DFT results

Ba2CaSnTe4 in Ama2, interstitial H by r2SCAN, against HSE06's band edges => formation energy of H_i⁺ at the VBM 0.92 eV
Li₂CaHf₂N₄ (lithium calcium hafnium nitride) in R3̄m, neutral N-site vacancy, N-rich by DFT (r2SCAN) => defect formation enthalpy ΔHf 4.0 eV
Tl2WO6 in P321 by r2SCAN+U => D_calc 9.53 g/cm³
Ge₂VO₆ in Cmmm by r2SCAN+U => bulk elastic modulus 257 GPa
Ru2VGa in Fm-3m, (331) surface by DFT (r2SCAN) => workfunction 4.4 eV
(010)-oriented RbNbTeO₆ surface in Imma by r2SCAN+rVV10 => E_vac − E_VBM (semilocal DFT) 6.91 eV, EA (semi-local DFT) 3.79 eV
Cs₅Ca₂As₂ (cesium calcium arsenide) in I4/mmm by r2SCAN+rVV10 => formation energy -0.7 eV per atom
Nd4Si2O7Se3 in I41/amd by hybrid DFT (HSE06) (remark: 4f levels left out) => computed minimum direct band gap 3.26 eV
CaCu5-type YCu₅ by DFT (r2SCAN) => D_calc 7.74 g/cm³, energy above the convex hull of competing phases -34 meV per atom, cohesive energy of the solid 4.13 eV per atom, density of states at the Fermi level 0.47 per eV per atom
LiNbO3-type ZnGeO3 in R3c by DFT (r2SCAN) => r2SCAN-calculated ε_inf 4.29
ordered PtGa₀.₅Al₀.₅ in P2₁ by r2SCAN+rVV10 => formation energy -0.9 eV per atom
RhPtSb₂ (rhodium platinum antimonide) in P6̄m2, (101̄0)-oriented surface, slab: large by RPBE => energy of hydrogen adsorption with the revised Perdew–Burke–Ernzerhof (RPBE) functional -0.21 eV, energy of sulfur adsorption with the revised Perdew–Burke–Ernzerhof (RPBE) functional -0.18 eV, RPBE adsorption energy difference E_ads(H) − E_ads(S) -0.03 eV
Sr2Cu2ThS5 in C2/m, (10-1) surface by DFT (r2SCAN) => surface energy per unit area 0.4 J/m2
Ta₃W₄C₃ (tantalum tungsten carbide) in I4/mmm by DFT (r2SCAN) => energy above the convex hull of competing phases 10 meV per atom
Ba₂CaZn₂ intermetallic in I4/mmm by DFT (r2SCAN) => volume per atom 35 A^3/atom
Ca₂Cu₂Si (calcium copper silicide) in I4/mmm by DFT (r2SCAN) => volume per atom 21 A^3/atom
MgBeSn₂P₄ (magnesium beryllium tin phosphide) in I4̄ by hybrid DFT (HSE06) => computed minimum direct band gap 1.94 eV, computed band-gap energy (incl. SOC) 1.84 eV
Ca3Cd2O5 in R-3m by r2SCAN+rVV10 => volume per atom 13 A^3/atom
pyrochlore Sm₂Ti₂O₇ by DFT (r2SCAN) => volume per atom 12 A^3/atom
Na2Mo6Se3S3 in P21/m by r2SCAN+rVV10 => net magnetic moment μ 0.0 μ_B/atom
Zr₂W₃Re intermetallic in P4₃32, (110)-oriented surface by DFT (r2SCAN) => surface energy per unit area 3.2 J/m2
Hf₂IrPdSnAs in R3m, interstitial He by DFT (r2SCAN) => He–host binding energy for a single guest atom -1.01 eV, excess volume of the cell with one added He atom over the pristine cell 2.5 Å³, He-induced change in net cell magnetic moment (one atom added) 0.00 μB
LiZn₂AlS₄ (lithium zinc aluminum sulfide) in Pmn2₁ by DFT (r2SCAN) => bulk elastic modulus 62 GPa
LiWO₃ (lithium tungsten oxide) in R3c by DFT (r2SCAN) => modulus of elasticity in shear 102 GPa, Young's modulus (Y) 247 GPa